Simulation summary

Hf4PtZn (Cmmm) by MACE-MPA-0 (machine-learned potential) => G$_{VRH}$ 51.14 GPa, VRH-averaged elastic modulus E 136.3 GPa, VRH Poisson's ratio 0.332, longitudinal wave speed c$_{L}$ in a polycrystal 3.845 km/s, transverse elastic wave velocity in the polycrystal 1.927 km/s, Debye characteristic temperature from elastic data 238.8 K
Zr$_{2}$CrAu (Fm$\bar{3}$m, cubic) by LDA (VWN) => theoretical band gap E$_{g}$ 0.00 eV
Ag$_{2}$CdSiS$_{3}$Se (Cm, monoclinic) by DFT-PBEsol => bulk modulus B$_{0}$ 64 GPa
In$_{3}$PAs$_{2}$ (I$\bar{4}$m2, tetragonal) by DFT-r2SCAN => formation enthalpy -0.38 eV per atom
wolframite-type InVO$_{4}$ (P2/c, monoclinic), +0.75% biaxial strain in the (100) plane by DFT-r2SCAN => maximum first-shell bond length around indium 2.302 angstrom, out-of-plane strain normal to (100) -0.711 %
MgCdO2 (R3m) by DFT-PBEsol => C33 206.3 GPa, C44 22.15 GPa, VRH Poisson's ratio 0.380, longitudinal wave speed c$_{L}$ in a polycrystal 5.367 km/s, transverse elastic wave velocity in the polycrystal 2.361 km/s, Debye characteristic temperature from elastic data 329.5 K
Cs2AgAuTe2 (P-6m2), -1% uniaxial strain along [0001] by DFT-HSE06 => average volume per atom 37.1 Å³ per atom
RbBiTe$_{2}$ (R$\bar{3}$m, rhombohedral) by DFT-PBEsol => C13 19.68 GPa, C33 44.60 GPa, C44 18.87 GPa, VRH Poisson's ratio 0.270, longitudinal wave speed c$_{L}$ in a polycrystal 2.821 km/s, transverse elastic wave velocity in the polycrystal 1.583 km/s